First-principles data

Calculations on Cs<sub>34</sub>Sr<sub>7</sub>S<sub>24</sub> (P1) with HISS yield a calculated electronic band gap at the HISS level of 3.31 eV and a calculated excess of the smallest direct bandgap over the fundamental bandgap at the HISS level of 0.00 eV.

Calculations on CsKSn<sub>2</sub> (C2/c) with HISS yield a calculated electronic band gap at the HISS level of 1.47 eV and a calculated excess of the smallest direct bandgap over the fundamental bandgap at the HISS level of 0.06 eV.